amorphous HfO2 with 6.7 OH/nm², reaction HfCl4 → HfCl4* (between the inhibitors) at a full inhibitor layer of pinacolborane (bound by HBpin + H* → BC6H12O2* + H2; 3.3 per nm²), less one molecule per cell,, at a gas pressure of 10 Pa, in a 1.19 nm² simulation cell | transition-state theory on rev-vdW-DF2//r2SCAN+rVV10 (remark: not checked against measurements; from a constrained structure, not a true saddle; one patch of a glass that a learned potential made; the product can fall back, so it assumes a further step that takes 1 s; the top may be a constrained point on the way into the layer; with estimated vibrations) | log₁₀ of the net reaction rate per surface site (s⁻¹) at 150 °C, side reactions ignored: 1.9 | log₁₀ of the net reaction rate per surface site (s⁻¹) at 250 °C, side reactions ignored: -0.9 | log₁₀ of the net reaction rate per surface site (s⁻¹) at 350 °C, side reactions ignored: -2.9
methylated amorphous SiO2 (a model of SiOCH), with 2.8 Si-CH3 and 1.4 OH per nm², carrying the product of O-H* + Mo(MeCp)(CO)2(NO) → O-Mo(CO)2(NO)* + MeCpH, reaction Mo(CO)2(NO)* + H2 → Mo(CO)(NO)(H2)* + CO, 1.45 nm² cell, gas at 10 Pa | transition-state theory on ωB97M-V//r2SCAN+rVV10 (remark: not checked against measurements; a lower path may exist; one patch of a glass that a learned potential made; the slab may have a lower form) | log₁₀ of the net reaction rate per surface site (s⁻¹) at 150 °C, side reactions ignored: -14.8 | log₁₀ of the net reaction rate per surface site (s⁻¹) at 250 °C, side reactions ignored: -11.3 | log₁₀ of the net reaction rate per surface site (s⁻¹) at 350 °C, side reactions ignored: -8.9 | log₁₀ of the net reaction rate per surface site (s⁻¹) at 450 °C, side reactions ignored: -7.1
clean Cu(111), reaction Ru(tmm)(CO)3 → Ru(CO)3* + tmm* (Ru(tmm)(CO)3 = tricarbonyl(trimethylenemethane)ruthenium) at a full inhibitor layer of octylphosphonic acid (bound by OctPO3H2 → PC8H18O3* + ½ H2; 5.4 per nm²), at a gas pressure of 10 Pa, in a 1.48 nm² simulation cell | transition-state theory on optB88-vdW//r2SCAN+rVV10 (remark: not checked against measurements; a structure isn't fully relaxed; a surface atom is drawn up, over an unknown barrier; from a constrained structure, not a true saddle; its electronic state is in doubt; the final products' energy is unknown; the inhibitors move aside, over an unknown barrier; with estimated vibrations) | log₁₀ of the net reaction rate per surface site (s⁻¹) at 150 °C, side reactions ignored: -47.6 | log₁₀ of the net reaction rate per surface site (s⁻¹) at 250 °C, side reactions ignored: -38.6 | log₁₀ of the net reaction rate per surface site (s⁻¹) at 350 °C, side reactions ignored: -32.4
clean TiN(100), reaction Rh(acac)3 → Rh(acac)2* + acac* (Rh(acac)3 = tris(acetylacetonato)rhodium), at a gas pressure of 10 Pa, in a 1.78 nm² simulation cell | transition-state theory on r2SCAN+rVV10 (remark: this method missed its lab check on sticking probabilities; a higher saddle may lie on the way; crowded by its periodic images; the adsorbed molecule has a nearly broken bond; the product can fall back, so it assumes a further step that takes 1 s) | log₁₀ of the net reaction rate per surface site (s⁻¹) at 150 °C, side reactions ignored: -7.9 | log₁₀ of the net reaction rate per surface site (s⁻¹) at 250 °C, side reactions ignored: -6.3 | log₁₀ of the net reaction rate per surface site (s⁻¹) at 350 °C, side reactions ignored: -5.2 | log₁₀ of the net reaction rate per surface site (s⁻¹) at 450 °C, side reactions ignored: -4.4
clean W(110), reaction [C4H9S]* + HfCl4 → Cl* + [C4H9S]HfCl3 at a full inhibitor layer of butanethiol (bound by BuSH → C4H9S* + ½ H2; 6.1 per nm²), at a gas pressure of 10 Pa, in a 1.48 nm² simulation cell | transition-state theory on optB88-vdW//r2SCAN+rVV10 (remark: not checked against measurements; from a constrained structure, not a true saddle; the final products' energy is unknown; the top may be a constrained point on the way into the layer; with estimated vibrations) | log₁₀ of the net reaction rate per surface site (s⁻¹) at 150 °C, side reactions ignored: -47.2 | log₁₀ of the net reaction rate per surface site (s⁻¹) at 250 °C, side reactions ignored: -38.4 | log₁₀ of the net reaction rate per surface site (s⁻¹) at 350 °C, side reactions ignored: -32.4
clean Ru(10-10), reaction MoOCl4 → MoOCl3* + Cl*, at a gas pressure of 10 Pa, in a 0.92 nm² simulation cell | transition-state theory on optB88-vdW//r2SCAN+rVV10 (remark: r2SCAN+rVV10 missed its lab check on sticking probabilities; a bond of the adsorbed molecule is much longer than in the gas; its electronic state is in doubt; other bonds change too; r2SCAN+rVV10's magnetism here may be an artefact) | log₁₀ of the net reaction rate per surface site (s⁻¹) at 150 °C, side reactions ignored: 4.2 | log₁₀ of the net reaction rate per surface site (s⁻¹) at 250 °C, side reactions ignored: 4.2 | log₁₀ of the net reaction rate per surface site (s⁻¹) at 350 °C, side reactions ignored: 4.1 | log₁₀ of the net reaction rate per surface site (s⁻¹) at 450 °C, side reactions ignored: 4.1